compound	space group	case	theory	remark	result
rock salt Al0.67Sc0.33N with Mg on 2.08% of the cation sites and Si on 2.08% of the cation sites	-	stress-free, one quasi-random Al30Sc16SiMgN48 cell	r2SCAN+rVV10	-	V per cation 18.71 Å^3
zincblende gallium monoarsenide	-	substitutional Si on the As site neighboring a vacancy on the Ga sublattice, most stable geometry for each charge state	DD-r2SCAN	the pair may not be bound	(-2/-3) triple acceptor level above the valence band 1.09 eV; pressure coefficient of the (-2/-3) transition level relative to the valence band maximum 9 meV/GPa; pressure derivative of the (-2/-3) level depth below the conduction-band minimum 105 meV/GPa
yttrium adatom on platinum (100)	-	-	r2SCAN+rVV10	this method missed its lab check on barriers	lowest hopping diffusion barrier 0.887 eV; barrier for replacement of a surface-layer atom by the adatom (exchange process) 0.880 eV
SiO2/Si(110) interface with a nearby oxygen vacancy	-	2.6 Å into the amorphous SiO2 from interface 1, total charge 0, reaction: Si-Si + a free H atom → Si• + H-Si, or a bridge of H	r2SCAN	one path at one site in one model; only H's modes are counted, with one too many at the saddle; not checked against measurements	ZPE(TS) − ZPE(initial state), H isotope 0.126 eV; ZPE(TS) − ZPE(initial state), D isotope 0.089 eV; ΔZPE of the reverse barrier with hydrogen -0.049 eV; zero-point energy correction to the reverse barrier for deuterium -0.035 eV; change in reaction energy due to zero-point energy, for hydrogen 0.176 eV; zero-point energy contribution to ΔE of reaction, with deuterium 0.124 eV
CH4(a) → CH3(a) + H(a) on the Ir(100) facet	-	-	r2SCAN+rVV10//rev-vdW-DF2	the same calculation in rev-vdW-DF2 missed its lab check	transition-state energy relative to the adsorbed reactant 0.27 eV; apparent activation barrier, referenced to the gas-phase reactant 0.07 eV
HfZrO4	Pc	Si on Hf's site next to W on Hf's site, an ordered alloy, in its lowest form at each charge	DD-r2SCAN	the supercell may bias an open shell's anisotropy; not checked against measurements	lowest eigenvalue of the elastic dipole tensor in charge state 0 (positive for lattice expansion) -10.1 eV; intermediate eigenvalue of the elastic dipole tensor in charge state 0 (positive for lattice expansion) 0.0 eV; highest principal component of the elastic dipole tensor, P_max (charge state 0, positive for expansion of the host) 8.2 eV
bare TiN (100) substrate	-	Si atom (in C3H9Si; bonded to 3 C, and to N of the surface) of the adsorbed product of the step SiMe3(NHSiMe3) → SiMe3* + NHSiMe3*, 0.86 nm⁻² coverage	r2SCAN on r2SCAN+rVV10 geometries	the program warned about the relaxation's electronic state; the product may have lower forms	net Bader charge of the silicon atom in the ground state 2.83 e
SiHCl3 adsorbed on Ru/Si-terminated CsCl-type RuSi(110) precovered with 6.2 CO per nm²	-	simulation cell of 0.97 nm² in the surface plane	optB88-vdW//rev-vdW-DF2	the same calculation in rev-vdW-DF2 missed its lab check on clean surfaces	adsorption energy (negative values indicate binding) -0.64 eV
a-In–Ga–Zn–O with cation ratio In:Ga:Zn = 5:1:6	-	In atom (bonded to 5 O; 3.81 Å from the defect) at an O vacancy holding two H (charge +2; as one H on metal and a hydroxyl; the missing O was bonded to 2 In and 1 Ga; nearest metals Ga at 1.8 Å, In at 2.3 Å, In at 2.4 Å, Zn at 3.4 Å and Zn at 3.7 Å)	r2SCAN	such values missed their lab check, which had only other elements; a learned potential made the glass	indium-115 quadrupolar coupling C_Q 323 MHz; EFG asymmetry parameter η 0.36
clean Mo(110) surface	-	N atom (in C4H12N2Ti; bonded to 2 C and Ti, and to Mo of the surface) of the adsorbed product of the step Ti(NMe2)3* → Ti(NMe2)2* + NMe2* (earlier: Ti(NMe2)4 dissociates at its bond to NMe2), 0.89 nm⁻² coverage	r2SCAN ΔSCF on r2SCAN+rVV10 geometries	not checked against measurements; the product may have lower forms	N 1s binding energy shift with respect to N bound to 2 C and one Ti in gas-phase TDMAT (work function of the adsorbate-free surface added) 0.33 eV; initial-state part of the N 1s shift (relative to N bonded to 2 C and Ti in gaseous Ti(NMe2)4, after adding the adsorbate-free surface's work function) 2.39 eV; final-state (screening) part of the N 1s shift (relative to N bonded to 2 C and Ti in gaseous Ti(NMe2)4, after adding the adsorbate-free surface's work function) -2.06 eV
HfO2/Ge(001) interface with a nearby oxygen vacancy	-	1.2 Å into the amorphous HfO2 from interface 1, the upper (001) face of Ge against HfO2, at a site bonded to 1 Ge + 1 Hf	HSE06	one site in one model; one charge is only metastable; includes a wider rearrangement of the stack; the defect moves or rebonds away from this site; not converged with the cell's size; a lower structure may be missing; this method missed its lab check	E_t − E_v (+2/0), a-HfO2 3.54 eV; depth of the (+2/0) defect level below the conduction band edge of amorphous HfO2 2.02 eV
a-In–Ga–Zn–O with cation ratio In:Ga:Zn = 2:3:1	-	O atom (bonded to 2 In, 1 Ga and 1 Zn; 2.90 Å from the defect) at interstitial H (charge -1; as H on metal; nearest metals In at 1.8 Å, Ga at 1.9 Å, In at 2.5 Å, Zn at 2.6 Å and In at 3.2 Å)	HSE06 on r2SCAN geometries	such values missed their lab check; a learned potential made the glass; usually not the lowest form at this charge; the sign means little, as η is near 1	¹⁷O quadrupole coupling constant (C_Q) 2.91 MHz